Crystal & Space group & System & Functional & Remark & Directional harmonic mean hole mass ⟨1/m_h*⟩⁻¹ [mₑ] \\
\hline
ordered SnS1.4Se0.6 & Cm & free-standing 2D crystal, 1 layer thick & optB88-vdW & - & 0.408 \\
Al1 As1 In2 P2 & Cm & - & LAK & - & 0.321 \\
SnGe2STe2 & Cm & - & WC & doubtful & 0.164 \\
ordered In0.5Ga0.5S & R3m & free-standing 2D crystal, 1 layer thick & PBEsol & - & 3.282 \\